Simulation summary

(102)-oriented GaTa4B surface (space group No. 125); DFT (r2SCAN); work function: 3.79 eV
WFeB (space group Pnma), (101) surface; DFT (r2SCAN); work function: 4.53 eV
(01-12)-oriented CrVGeC surface (space group No. 164); DFT (r2SCAN); work function: 4.19 eV
(10-10)-oriented In2AuNi surface (space group No. 164), NM calculation; DFT (r2SCAN); work function: 4.01 eV
(112)-oriented Ta2Ge surface (space group No. 62); DFT (r2SCAN); work function: 4.39 eV
(10-12)-oriented HfGd2N3 surface (space group No. 164); DFT (r2SCAN); work function: 1.70 eV
CrGa2 (space group I4/mmm), (110) surface; DFT (r2SCAN); work function: 4.28 eV
(112)-oriented Mo5Ge3 surface (space group No. 140); DFT (r2SCAN); work function: 4.17 eV